Simulation summary

[r²SCAN+rVV10] ZrO₂(100) [P4₂/nmc] on a BN(110) [F4̄3m] substrate: work of interfacial separation = 2.44 J/m2, shortest interfacial contact distance = 1.53 Å, interface dipole Δ = -2.71 eV